Computed values

Crystal; Space group; Case; Theory; Result
orthorhombic In2GaP3 (indium gallium phosphide); Imm2; [010]–[001] shear strain: +4.5%; DFT (r2SCAN); "E(ε) − E(0) 7.963 meV per atom; τ 2.380 GPa"
trigonal CdHgTe2 (cadmium mercury telluride); P3m1; -2% (0001) biaxial strain; DFT (PBEsol); "E(ε) − E(0) 6.917 meV per atom; ⟨σ∥⟩ (tension positive) -1.569 GPa"
tetragonal LaYAl2O6 (lanthanum yttrium aluminum oxide); P4/mmm; [110]–[001] shear strain: +2.25%; DFT (PBE); "E(ε) − E(0) 2.447 meV per atom; τ 3.256 GPa"
monoclinic BiMn2VO7 (bismuth manganese vanadium oxide); Cm; -1% (001) biaxial strain; MACE-MPA-0 (machine-learned potential); "E(ε) − E(0) 1.523 meV per atom; ⟨σ∥⟩ (tension positive) -1.926 GPa"
orthorhombic W3MoS8 (tungsten molybdenum sulfide); Imm2; [001]–[010] shear strain: +4.5%; GFN1-xTB (tight binding); "E(ε) − E(0) 1.108 meV per atom; τ 0.408 GPa"
FeAl; Pm-3m; +2.4% biaxial strain in the (001) plane, other dimensions held; MEAM (force field); "E(ε) − E(0) 10.83 meV per atom; ⟨σ∥⟩ (tension positive) 5.457 GPa"
tetragonal Ba2RuNbO6 (barium ruthenium niobium oxide); P4/mmm; ε_biax = +3% in the (110) plane, all other strains zero; SevenNet-l3i5 (machine-learned potential); "E(ε) − E(0) 25.66 meV per atom; ⟨σ∥⟩ (tension positive) 9.197 GPa"
hexagonal Y2InGaO6 (yttrium indium gallium oxide); P-6m2; +2% (0001) biaxial strain; MACE-MPA-0 (machine-learned potential); "E(ε) − E(0) 5.971 meV per atom; ⟨σ∥⟩ (tension positive) 3.342 GPa"
beta-trisilicon tetranitride; P6_3/m; +3.6% (0001) biaxial strain; DFT (PBEsol); "E(ε) − E(0) 44.53 meV per atom; ⟨σ∥⟩ (tension positive) 18.22 GPa"
orthorhombic HfTa3NbC5 (hafnium tantalum niobium carbide); Imm2; +0.75% (001) biaxial strain; PET-OMat-S (machine-learned potential); "E(ε) − E(0) 2.251 meV per atom; ⟨σ∥⟩ (tension positive) 4.167 GPa"
rhombohedral In2Ga3N5 (indium gallium nitride); R3m; +1% (0001) biaxial strain; DFT (PBEsol); "E(ε) − E(0) 2.609 meV per atom; ⟨σ∥⟩ (tension positive) 3.203 GPa"
rhombohedral intermetallic Co2NiCu2; R3m; -1.5% (0001) biaxial strain; MACE-MPA-0 (machine-learned potential); "E(ε) − E(0) 6.211 meV per atom; ⟨σ∥⟩ (tension positive) -6.079 GPa"
monoclinic As3Cd2I; C2/c; +3% (001) biaxial strain; PET-OMat-S (machine-learned potential); "E(ε) − E(0) 10.50 meV per atom; ⟨σ∥⟩ (tension positive) 1.880 GPa"
BaB6; Pm-3m; +3% biaxial strain in the (111) plane; revPBE+D3(BJ); "E(ε) − E(0) 19.79 meV per atom; ⟨σ∥⟩ (tension positive) 9.324 GPa"
orthorhombic GeSi; Pmm2; -1.5% (001) biaxial strain; DFT (LDA); "E(ε) − E(0) 4.746 meV per atom; ⟨σ∥⟩ (tension positive) -2.448 GPa"
orthorhombic Ge9Si; Imm2; -1% (100) biaxial strain; DFT (PBEsol); "E(ε) − E(0) 2.393 meV per atom; ⟨σ∥⟩ (tension positive) -1.681 GPa"
monoclinic Ge2SSe3; C2; +1.2% (001) biaxial strain; DFT (r2SCAN); "E(ε) − E(0) 0.886 meV per atom; ⟨σ∥⟩ (tension positive) 0.471 GPa"
AlF3; Pm-3m; +1% biaxial strain in the (001) plane; DFT (r2SCAN); "E(ε) − E(0) 2.034 meV per atom; ⟨σ∥⟩ (tension positive) 3.463 GPa"
tetragonal intermetallic PdPtNi6; P4/mmm; [001]–[110] shear strain: +2.25%; PET-OMat-S (machine-learned potential); "E(ε) − E(0) 2.153 meV per atom; τ 2.545 GPa"
sinoite (disilicon dinitride oxide); -; +1.2% (001) biaxial strain; DFT (PBE); "E(ε) − E(0) 3.354 meV per atom; ⟨σ∥⟩ (tension positive) 4.060 GPa"
rhombohedral Cd5STe4; R3m; -1.6% strain applied along the [11-20] axis; PET-OMat-S (machine-learned potential); "E(ε) − E(0) 1.084 meV per atom; longitudinal stress in uniaxial tension (+) or compression (−) -0.629 GPa"
tetragonal GaO6Pb2Sb; P4/mmm; +2% (100) biaxial strain; DFT (PBE); "E(ε) − E(0) 7.858 meV per atom; ⟨σ∥⟩ (tension positive) 4.896 GPa"
GaSe (gallium monoselenide); -; isolated sheet, uniaxial Δa/a0 = +1%, with a the shortest lattice vector; DFT (LDA); "E(ε) − E(0) 0.703 meV per atom; uniaxial stress as force per unit width (positive for tension) 0.746 N/m"
tetragonal BrClCs2; P4mm; -0.5% (001) biaxial strain; PET-OMAD-S (machine-learned potential); "E(ε) − E(0) 0.210 meV per atom; ⟨σ∥⟩ (tension positive) -0.189 GPa"